First-principles data

Formula	Symmetry	Method	Mean atomic volume [A^3/atom]
intermetallic La₃Rh₈In	#160	r2SCAN	18.3
terbium rhenium boride Tb₃ReB₇	#63	r2SCAN	12.0
As1 Cs1 O8 V2	#147	r2SCAN	16.1
intermetallic Ca₂Pd₂Bi	#71	r2SCAN	23.5